Computed values

formula, symmetry, case, theory, remark, result, observed
rock-salt lead monoselenide(110) surface, -, 17.6 Å slab, HSE06 hybrid DFT, -, calculated Eg (direct) 1.354 eV, "bulk PbSe (rocksalt, Fm-3m): smallest direct gap 0.29 eV (300 K, direct)"
orthorhombic Ni3Pd2PtSi3, "Amm2, #38", "neutral Ni vacancy (site 1 of 2), periodic cell with 36 atoms", DFT (PBEsol), -, mean outward displacement of first-shell atoms from the defect site -0.025 Å; displacement d_max of the most displaced host atom 0.075 Å, -
WMoO2S2, P-6m2, "Sb substituting for Mo, under -1% of biaxial strain in the (0001) plane (on the ordered crystal's own axes), 1 in 4", DFT (PBEsol), doubtful: it includes the strain energy of another functional's geometry, substitutional energy 5.5 eV, -
orthorhombic AlB2P3(110) surface, "Cmc21, #36", 15.5 Å slab, PBE0@PBE, -, calculated Eg (direct) 2.804 eV, -